Calculated properties

r2SCAN gives AgInBi(010) surface in Imm2, No. 44 (t_film = 4.2 Å) a work function of 4.44 eV. PBE gives P substituting for As in Cu4SbAs in P4mm (under +2.25% of biaxial strain in the (001) plane, 1 in 4) a lattice constant a of 4.022 Å, a c-axis length of 5.893 Å, an average distance from the dopant site to its 9 nearest neighbors of 2.634 Å and a relative variation of the volume per atom of -0.623 %.